Simulation summary

The 98 O atoms in a-InGaZnO (In:Ga:Zn = 3:1:1) (pristine structure from quench run 5) was studied in r2SCAN meta-GGA (remark: such values missed their lab check; a learned potential made the glass), where its mean size of the quadrupole coupling C_Q of ¹⁷O (over all) equals 3.45 MHz, its mean size of the quadrupole coupling C_Q of ¹⁷O (over the 47 bonded to 3 metals) equals 4.72 MHz and its mean size of the quadrupole coupling C_Q of ¹⁷O (over the 51 bonded to 4 metals) equals 2.29 MHz.